Calculated properties

Within MPB, on r2SCAN+rVV10 with the gap of HSE06, hexagonal MoB2S4 (No. 187) is found to have a minimum pitch between two waveguides at 1310 nm of 970 nm.